Computed values

| compound | symmetry | case | theory | remark | result |
|---|---|---|---|---|---|
| non-crystalline Ga-Zn oxide of metal composition Ga:Zn = 1:2 | - | O atom (neighbours Ga at 1.80 Å (which has 4 O), Ga at 1.84 Å (5 O), Zn at 2.01 Å (4 O)), sample 4, generated by quenching, no defect introduced | DFT (r2SCAN) | not checked against measurements; a learned potential made the glass | initial-state O 1s binding energy relative to the average for oxygen in the defect-free film -0.69 eV |
| amorphous In-Ga-Zn-O (In:Ga:Zn = 1:4:1) | - | O atom (bonded to 1 In and 3 Ga; to 1 In and 2 Ga without the defect; 2.65 Å from the defect) at an O vacancy holding two H (charge 0; as two H on metals; the missing O was bonded to 2 Ga and 1 Zn; nearest metals Ga at 1.8 Å, Ga at 2.4 Å, Zn at 2.6 Å, Ga at 3.0 Å and Ga at 3.6 Å) | DFT (r2SCAN) | such values missed their lab check; a learned potential made the glass; includes a lasting rearrangement of the glass | ¹⁷O quadrupole coupling constant (C_Q) -1.68 MHz; EFG asymmetry parameter η 0.71 |
| ruthenium (Ru) | P6_3/mmc, no. 194 | foreign W atom on the (0001) crystal face, unreconstructed vicinal (01-19), alternating A/B steps, avg. terrace width 10.5 Å, substitution site: edge Ru of close-packed A step (square microfacet), 1 W/8.1 Å of step | RPBE on rescaled PBEsol geometries | - | atomic magnetic moment of tungsten 0.0 μ_B |
| an O vacancy with added 2 H near the interface of HfO2 on GaN(0001) | - | 0.8 Å into the amorphous HfO2 from interface 1, the Ga face, (0001), of GaN against HfO2 | DFT (r2SCAN) | one site in one model; the passivant doesn't stay bonded at the defect; includes a wider rearrangement of the stack; the same calculation in HSE06 missed its lab check | E(+4/+2) − E_V, with E_V of GaN 0.44 eV |
| AlN(10-10) slab with a single H adsorbed on every top-layer N and a single OH on every top-layer Al | - | band of the rock of CH3 bonded to Si (mixed with the bend of OH bonded to Al; the higher in wavenumber of 2 such; 4 modes per cell) at the reacting site after the step O-H* + SiMe3(NMe2) → O-SiMe3* + HNMe2, 0.9 nm² per periodic cell | r2SCAN+rVV10 | the product may have lower forms | relative contribution of the named vibration to the band 61 % |
| wurtzite gallium nitride | - | vacancy–scandium complex (VGa–ScGa), most favourable atomic arrangement for each defect charge | DFT (r2SCAN) | the spin is unsure; not checked against measurements | acceptor level (0/−) above E_v 0.87 eV; pressure coefficient of ε(0/-1) − E_V -4 meV/GPa; pressure coefficient of E_C − ε(0/-1) 39 meV/GPa |
| amorphous In-Ga-Zn oxide (In:Ga:Zn = 2:1:2) | - | Zn atom (neighbours O at 1.88, 1.92, 2.00 and 2.06 Å; nearest metal Zn at 3.00 Å; 3.07 Å from the defect) at interstitial H (charge +1; as a hydroxyl; nearest metals Zn at 2.3 Å, Ga at 2.5 Å, Zn at 2.5 Å, In at 2.7 Å and Ga at 2.9 Å) | HSE06 ΔSCF on r2SCAN geometries | not checked against measurements; a learned potential made the glass; without the cell's charged background, about 0.2 eV higher per unit of positive charge | Zn 2p binding energy relative to the average for zinc in the defect-free film -0.13 eV |
| amorphous In-Ga-Zn-O (In:Ga:Zn = 4:1:1) | - | O atom (bonded to 3 In and 1 Ga; 2.84 Å from the defect) at an O vacancy holding one H (charge -1; as H on metal; the missing O was bonded to 3 In; nearest metals In at 1.4 Å, In at 2.2 Å, In at 2.6 Å, In at 3.6 Å and Ga at 3.8 Å) | LAK on r2SCAN geometries | such values missed their lab check; a learned potential made the glass; metals trap two of the electrons, and in HSE06 such forms are almost never as stable as charge +1; includes a lasting rearrangement of the glass | ¹⁷O quadrupole coupling constant (C_Q) 2.12 MHz |
| antiparallel-oriented InS-on-SnSe2 heterobilayer (GaSe-type InS), AbC-BaaB | - | stacking sequence read from the bottom up, capital letters denote anions, lattice-matched by strain | rev-vdW-DF2 with spin-orbit coupling | not checked against measurements | VBM at Γ relative to the vacuum level above -6.195 eV; proportion of the valence-band-edge state localised in layer 1 from the bottom 100 %; proportion of the valence-band-edge state localised in layer 2 from the bottom 0.00 %; E_C(M) − E_vac,top -5.549 eV; proportion of the conduction-band-edge state localised in layer 1 from the bottom 98 %; proportion of the conduction-band-edge state localised in layer 2 from the bottom 2 % |
| bare Ir(111) | - | C atom (in C11H10Co2O5; bonded to 2 C and 2 Co) of the adsorbed product of the step CCTBA → CO* + C11H10Co2O5* (CCTBA dissociates at its Co-C bond), coverage 0.98 per nm² | r2SCAN ΔSCF on r2SCAN+rVV10 geometries | not checked against measurements; the product may have lower forms | core-level C 1s binding-energy shift (relative to C bonded to 2 C and 2 Co in gaseous CCTBA, after adding the adsorbate-free surface's work function) -1.27 eV; initial-state part of the C 1s shift (relative to C bonded to 2 C and 2 Co in gaseous CCTBA, after adding the adsorbate-free surface's work function) 0.70 eV; final-state (screening) part of the C 1s shift (relative to C bonded to 2 C and 2 Co in gaseous CCTBA, after adding the adsorbate-free surface's work function) -1.97 eV |
| bare α-Al2O3(0001) | - | F atom (bonded to Al of the surface) of intact adsorbed SF4, coverage 0.73 per nm² | r2SCAN+rVV10 | partly dissociated, with a bond stretched by over 18%; at best metastable, as a reacted form is lower | F–Al(surf) bond length 1.78 Å; height z (z = 0 at the top heavy atom of the adsorbate-free surface) 2.0 Å |
| BN | F-43m | Mg on B's site, charge 0, spin 1/2, about C3v symmetry, nucleus: N with 4 B at 1.56 Å, 4.85 Å from the atom with the most spin, mean of 3 alike | hybrid DFT (HSE06) | - | isotropic hyperfine parameter A_iso of ¹⁴N 0.88 MHz; axial part b of the ¹⁴N hyperfine interaction (A∥ = a_iso + 2b) 0.78 MHz; e²Qq/h (¹⁴N) 0.07 MHz; spin density integrated over the atom's Voronoi cell 0.011 electrons; l = 1 component of the spin population in the atom's PAW sphere 0.009 electrons |
| tetragonal strontium titanate | I4/mcm, no. 140 | titanium-site mercury (HgTi), net spin moment: 0 μB for charge +2, 1 μB for charge +1 | DFT (r2SCAN) | one charge is never the lowest (negative U); depends on the cell's size; may include a distortion of the host itself; such energies were too low in their lab check | vertical transition energy for radiative electron capture, initial charge state +2 0.62 eV; vertical optical transition energy for hole ionization at q = +2 1.68 eV |
| an extra Ag atom in borosilicate glass with four B to 15 Si | - | Fermi level at mid-gap | HSE06 on r2SCAN geometries | not checked against measurements; the glass is a bond-switching model | q of the most stable charge state 1 e |
| 4H-silicon carbide | - | titanium–magnesium complex (TiSi–MgSi), 4H polytype, charge 0, spin 1, on the quasi-cubic site of Si and the quasi-cubic site of Si, about C1 symmetry, nucleus: Si with 4 C at 1.85 to 1.88 Å, 1.85 Å from the atom with the most spin | PBEsol on HSE06 geometries | the ground state is unsure; the isotropic part lacks core polarization | isotropic part of the ²⁹Si hyperfine tensor 9.04 MHz; anisotropic ²⁹Si hyperfine constant b (A∥ = a + 2b) 0.27 MHz |
| anatase titanium dioxide | - | oxygen-site nitrogen (NO), net magnetization 1 μB (q = +6), 0 μB (q = +5), metastable geometry for q = +5 | hybrid DFT (HSE06) | it has rearranged away from the named sites; one charge is never the lowest (negative U); an unsure charge correction; such energies were too low in their lab check | vertical transition energy for radiative electron capture, initial charge state +6 0.10 eV; Franck-Condon photoionization energy for electron release from charge +5 3.60 eV |